r²SCAN+U+rVV10 run on RbCaTiCl6 [C2/c] finished: ΔEf = -2.26 eV per atom
r²SCAN run on NiPt2Sn4 [C2/m] finished: ρλ figure of merit along the worst transport axis = 18.1 ×10⁻¹⁶ Ω m²